DFT results

| Formula | Symmetry | System | Theory | Result |
|---|---|---|---|---|
| rhombohedral In3Ga2Tl2P7 (indium gallium thallium phosphide) | R3m, No. 160 | - | PET-OMat-S (machine-learned potential) | volume 25.4 Å³/atom |
| orthorhombic RbAuO2 (rubidium gold oxide) | Cmcm, No. 63 | - | r2SCAN meta-GGA | energy of formation -0.92 eV/atom |
| cubic Nb3Sn | - | -0.8% uniaxial strain along [001] | MACE-MPA-0 (machine-learned potential) | energy relative to the unstrained cell 0.696 meV/atom; uniaxial stress, positive in tension -1.492 GPa |
| Na2LiN9 | C2/m | - | optB86b-vdW | mean electron mass 1.57 m_e |